We ran r2SCAN on CaPd2In (space group P63/mmc, hexagonal) and found that its permittivity at 633 nm (ε1) is -4.5 and its permittivity at 633 nm (ε2) is 7.5.

We ran r2SCAN on Sr2Ir3CuSn4 (space group P-4m2, tetragonal) and found that its permittivity at 633 nm (ε1) is -5.8 and its permittivity at 633 nm (ε2) is 11.

When LaMnC (space group P4/nmm, tetragonal) is calculated with r2SCAN+rVV10, the permittivity at 633 nm (ε1) is -3.0 and the permittivity at 633 nm (ε2) is 15.

When Cu3Sb (space group P63/mmc) is calculated with r2SCAN, the permittivity at 633 nm (ε1) is -18 and the permittivity at 633 nm (ε2) is 25.